| Formula | Space group | Case | Method | Remark | Surface energy [J/m2] |
|---|---|---|---|---|---|
| CsRbBr2F2 | I4mm | (110) surface, 11.8 Å film | HISS | doubtful: it includes the strain energy of another functional's geometry | 0.08 |
| Co2 Se2 Tl1(101) | I4/mmm | film thickness 3.6 Å | DFT-PBEsol | - | 0.65 |